The V_Hf–W_Hf center in m-hafnium oxide (charge -3, spin 1/2, about C1 symmetry, nucleus: Hf with 7 O at 1.92 to 2.32 Å, 3.98 Å from the atom with the most spin) was studied in DD-PBE0 on HSE06 geometries, where its net spin on the atom (in its Voronoi cell) equals 0.002 electrons.
In on Si's site next to Te on Si's site in diamond cubic Si [Fd-3m] (charge 0, spin 1/2, about C3v symmetry, nucleus: In with 3 Si at 2.50 Å and 1 Te at 2.85 Å, part of the defect, 4.35 Å from the atom with the most spin) was studied in HSE06 (remark: the cell is far too small for this state), where its net spin on the atom (in its Voronoi cell) equals 0.012 electrons, its net s spin on the atom (in its PAW sphere) equals 0.002 electrons and its net p spin on the atom (in its PAW sphere) equals 0.007 electrons.
Within r²SCAN on HSE06 geometries, S on O's site in HfZrO4 [Pc] (polar orthorhombic phase, Hf and Zr in alternate (001) planes, charge -1, spin 1/2, on the O site with 1 Hf and 2 Zr at a mean 2.11 Å, about C1 symmetry, nucleus: Hf with 7 O at 2.06 to 2.24 Å, 3.29 Å from the atom with the most spin) is found to have a net spin on the atom (in its Voronoi cell) of 0.026 electrons.
Vanadium replacing Si neighboring P replacing C in 4H-silicon carbide [P63mc, No. 186] (4H polytype, charge +1, spin 1/2, on the quasi-cubic site of C and the quasi-cubic site of Si, about Cs symmetry, nucleus: Si with 3 C at 1.86 to 1.87 Å and 1 P at 2.17 Å, 3.76 Å from the atom with the most spin, mean of 2 alike) was studied in r²SCAN on HSE06 geometries, where its net spin on the atom (in its Voronoi cell) equals 0.008 electrons.